Computed values

DFT (r2SCAN) run on V3Ru2 (P4/mmm), (110) surface plane, thickness t = 8.4 Å finished: calculated band gap = 0.0 eV
DFT (PBEsol) run on Ta3Ir3RuAl (I4/mmm) finished: formation energy = -0.6 eV/atom